First-principles data

According to PET-OMAD-S (machine-learned potential), a (010)-oriented surface of ZrTiO4 in P2_12_12, no. 18 (12.8 Å thick film) has a surface energy per unit area of 1.21 J m⁻².
At the r2SCAN+rVV10 level, the (010) surface of NiSn in Pnma (9.5 Å film) shows a surface energy per unit area of 1.60 J m⁻².